Simulation summary

1. Cu₂HgSnS₄ (space group I4̄2m, no. 121), Ni atom occupying a Cu lattice site, 1 out of 8: DFT (r2SCAN) lattice constant a 5.580 Å, lattice constant c 10.93 Å, mean distance from the doped site to its 4 nearest neighbours 2.247 Å, change in volume per atom -0.256 %
2. YScAl₂N₄ (space group R3m, no. 160): r²SCAN+SOC volume 10.6 Å³/atom
3. BaSrAg₈Zn₂ (space group P6̄m2, no. 187): MACE-MPA-0 (machine-learned potential) elastic Debye temperature 188.4 K
4. FeCo₅Al₆ (space group Cmmm, no. 65), (010) slab, 18.0 Å thick layer: WC work function 4.75 eV
5. Cs₂TiF₆ (space group Fm3̄m, no. 225): HISS+SOC calculated smallest direct gap 8.457 eV
6. Sc₄Pt₂PdCu (space group R3̄m, no. 166), neutral Pd vacancy, relative to the pure elements, supercell of 32 atoms: PET-OMat-S (machine-learned potential) defect formation energy 1.72 eV
7. Rh₅Pt (space group P4/mmm, no. 123), (110) slab, 5.7 Å thick layer: DFT (r2SCAN) surface energy 2.47 J/m2
8. Ti5Ta3C4 (space group Cm), neutral C vacancy (next to 1 Ta and 5 Ti), 24-atom cell, from the pure elements: MACE-MPA-0 (machine-learned potential) defect formation energy 2.59 eV
9. ZrSn₂SSe₅ (space group Cm, no. 8): r²SCAN+D3(BJ) volume 25.8 Å³/atom
10. Na₂LiCoH₆, thin film exposing the (110) face, thickness of about 7 Å, with substitution of the outermost H by F: DFT (r2SCAN) electron affinity 3.99 eV
11. Pd₂AuCu₂, thin film exposing the (001) face, film thickness ca. 9 Å, Miller indices {110} in the underlying tetragonal lattice, Pt substitution at the outermost Pd positions: DFT-PBEsol work function 5.26 eV
12. Ta₂Nb₃Ru (space group Cmmm, no. 65), (010) slab, 6.8 Å thick layer: DFT (r2SCAN) surface energy 2.56 J/m2
13. Cd₄Zn₆TeS₃Se₆ (space group Pm, no. 6): Stillinger-Weber (force field) volume 24.4 Å³/atom
14. ordered Sn₀.₂Si₀.₈ (space group C2/c, no. 15), Bi atom occupying a Si lattice site (site 2 of 4), 1 out of 24: optB88-vdW calculated gap between filled and empty levels 0.000 eV
15. Fr₂TlTaO₄ (space group Imm2, no. 44), neutral O vacancy (5-fold site), relative to the pure elements, supercell of 32 atoms: SCAN+rVV10 (remark: doubtful: it includes the strain energy of another functional's geometry) defect formation energy 5.44 eV
16. Ti₃NbRu₄ (space group P4/mmm, no. 123), (110) slab, 10.8 Å thick layer: r²SCAN+rVV10 density of states within about 0.2 eV of the Fermi level 0.635 states/eV per atom